Compound	Symmetry	System	Functional	Remark	Result
hydroxylated (111) surface of bixbyite-type In2O3 with a bridging OH coverage of 3.4 nm⁻²	-	N atom (in C9H24HfN3; bonded to 2 C and Hf; accepting an H bond from O) of the adsorbed product of the step O-H* + Hf(NEtMe)4 → O-Hf(NEtMe)3* + HNEtMe, coverage 0.56 per nm²	r2SCAN+rVV10	the product may have lower forms	N-C bond length (min) 1.46 Å; maximum N–C bond length 1.47 Å; N-Hf bond distance 2.15 Å; length of the hydrogen bond accepted from oxygen, measured between H and the acceptor 1.68 Å; height above the topmost non-hydrogen atom of the adsorbate-free surface 1.9 Å
the gas-phase dissociative electron attachment e⁻ + CrO2Cl2 → CrO2Cl⁻ + Cl	-	-	r2SCAN-D4//ωB97X-D3(BJ)	not checked against measurements; the double hybrid and the other functionals disagree	minimum energy thermochemically required for the reaction at 0 K 0.29 eV
Ga2O3 with an amorphous structure	-	Ga atom (bonded to 4 O at 1.80 to 1.86 Å), defect-free, quenched sample 2	HSE06 on r2SCAN geometries	such values missed their lab check; a learned potential made the glass	⁷¹Ga quadrupolar coupling constant C_Q 11.6 MHz
one bromine atom incorporated on the silicon sublattice in the outermost plane of the silicon-terminated (10-12) face of NbSi2	-	Br relaxes off the site	RPBE on rescaled rev-vdW-DF2 geometries	the same calculation in rev-vdW-DF2 missed its lab check on pure metals	E_f(Br_Si) vs. HBr(g) − 0.5 H2(g) and solid Si -0.71 eV; ΔE_seg (this site minus the equivalent site at 4.1 Å depth) -4.20 eV
β-Si3N4(0001) with 6.0 NH2 and 6.0 NH per nm²	-	C atom (in CH3; bonded to 3 H, and to N of the surface) of reacted CH2 (turned into CH3 (with H from the slab, on N)), coverage 0.67 per nm²	r2SCAN on r2SCAN+rVV10 geometries	other products may be lower	atoms-in-molecules (AIM) charge on C in the ground state 0.43 e; Bader charge of C with the core hole (hole charge included) -0.75 e; adsorbate's uptake of Bader electrons in response to core ionisation (overstates the charge transfer) 0.67
polar orthorhombic (Pca21) ZrO2 with Ba on 3.12% of the cation sites and compensating vacancies on 1.56% of the O sites	-	(001) film at -3% biaxial strain, one quasi-random Zr31BaO63 cell, uniform polarization reversal with oxygen crossing the cation planes, through Pbcm	LDA	not checked against measurements	ΔE_sw (switching barrier) 96.7 meV per formula unit; E_reversed − E_initial (dopants fixed in place) -0.1 meV per formula unit; switched charge density along c divided by two (P_s) 61.9 μC/cm²
Hf6NiSb2	P-62m	r2SCAN structure	PBEsol + Boltzmann transport with a constant mean free path	the same calculation in r2SCAN missed its lab check; so anisotropic that a polycrystal's value can lie far from the mean	ordinary R_H (B ∥ a, B → 0, 295 K) -1.31 ×10⁻¹⁰ m³/C; ordinary Hall resistivity per unit field ρ_H/B at 295 K for weak B along c (negative for electron-like conduction) 55.3 ×10⁻¹⁰ m³/C; orientationally averaged weak-field ordinary Hall coefficient at 295 K 17.6 ×10⁻¹⁰ m³/C
a-In–Ga–Zn–O with cation ratio In:Ga:Zn = 10:1:1	-	O atom (bonded to 4 In at 2.07 to 2.30 Å), defect-free, quenched sample 2	LAK on r2SCAN geometries	such values missed their lab check; a learned potential made the glass	NQCC C_Q for ¹⁷O 1.20 MHz